DFT results

r2SCAN run on Zr8Ru3Zn [P422] finished: bulk modulus K = 121 GPa
r2SCAN+rVV10 run on Na2SiP2 [Ibam] finished: bulk modulus K = 36 GPa
r2SCAN run on stannite CZGeSe [I-42m] finished: bulk modulus K = 68 GPa
r2SCAN run on Gd2PtGe2 [C2/m] finished: bulk modulus K = 101 GPa
r2SCAN+U run on CaCu2V2O8 [P-1] finished: bulk modulus K = 75 GPa
r2SCAN+rVV10 run on antiperovskite Sr3SnO [Pm-3m] finished: bulk modulus K = 51 GPa
r2SCAN run on ThNiSi [I4_1md] finished: bulk modulus K = 128 GPa
r2SCAN+rVV10 run on ordered Rb0.5Li0.5Br [Cmcm] finished: bulk modulus K = 19 GPa